Calculated properties

crystal	symmetry	case	functional	remark	result
hexagonal Ga$_2$Ni$_4$ScTi	P-6m2	neutral missing nickel atom (next to 3 Ga, 4 Ni, 3 Sc and 1 Ti), 32-atom simulation cell	PBEsol	-	density of states within about 0.4 eV of the Fermi level 0.717 states/eV per atom
rhombohedral CuNiSrZn	R3m	lithium-for-zinc substitution, 1 in every 8 substituted	vdW-DF2	doubtful: it includes the strain energy of another functional's geometry	substitution energy 0.20 eV
ordered InTe$_{0.625}$Se$_{0.125}$S$_{0.25}$	-	two-dimensional structure	HSE06	-	theoretical band gap 1.99 eV
monoclinic ordered Hg$_{0.5}$Zn$_{0.5}$S$_{0.25}$Te$_{0.75}$	Cm	-	r²SCAN	doubtful: the gap is so narrow that the bands may be inverted	hole mass (harmonic mean over directions) 0.095 m_e
monoclinic ordered AgAlS$_{0.5}$Te$_{1.5}$	C2	arsenic-for-sulfur substitution, 1 in every 4 substituted	MS0	doubtful: it includes the strain energy of another functional's geometry	substitution energy 1.74 eV
cubic Pd	Fm-3m	yttrium at a substitutional site, 1 in every 27 substituted	HSE06	-	density of states within about 0.4 eV of the Fermi level 1.180 states/eV per atom
stillwellite-type BBaO$_5$P	-	nitrogen-for-oxygen substitution (next to 1 B and 1 P), 1 in every 15 substituted	HSE06	-	theoretical widest gap near the Fermi level 4.692 eV; theoretical gap between filled and empty levels 2.847 eV; net spin moment of the cell 1 μB; largest spin moment on one atom 0.548 μB
Zr4C2TeSe	P-6m2	Hf substituting for Zr (site 1 of 2), 1 in 16	r²SCAN	-	lattice constant a 3.518 Å; lattice constant c 12.93 Å; mean distance from the doped site to its 3 nearest neighbours 2.311 Å; change in volume per atom -0.243 %
rhombohedral CuO$_2$	R-3m	two-dimensional structure, number of layers: 2	LDA+U	-	density of states within about 0.2 eV of the Fermi level 1.162 states/eV per atom
rhombohedral ordered Zr$_{0.375}$Ti$_{0.625}$N	R-3m	carbon-for-nitrogen substitution (site 3 of 4), 4.17% C-doped	HSE06	doubtful: the cells may differ in a second way, such as a distortion that only some of them made, so their differences needn't come from the stated change	density of states within about 0.4 eV of the Fermi level 0.284 states/eV per atom
tetragonal Ba$_4$GeP	P4/mmm	neutral missing germanium atom, 24-atom simulation cell	PBEsol	doubtful: the average over energy may be far from the value at the Fermi level itself, and can even change the other way	density of states within about 0.4 eV of the Fermi level 0.809 states/eV per atom
tetragonal As$_2$Rh$_2$Y(100) surface	P4/nmm	6.2 Å thick layer	MS1	-	density of states within about 0.2 eV of the Fermi level 0.695 states/eV per atom
CsRbCdNiF6	F-43m	-	HSE06	not the ground state	formation energy -2.60 eV/atom
A15 Mo$_3$Pt	-	-	GAM	-	Poisson's ratio (Hill average) 0.299; longitudinal speed of sound in a polycrystal 5.662 km/s; transverse speed of sound in a polycrystal 3.031 km/s; elastic Debye temperature 403.0 K
Cr2Pd2C	-	(10-11) film, about 7 Å thick (on the ordered crystal's own axes), with Ti for the outermost Cr	HSEsol	-	work function 3.92 eV
Mg3HfTi2N6	C2/m	(010) surface, 4.6 Å film	HSEsol	-	electron affinity 3.54 eV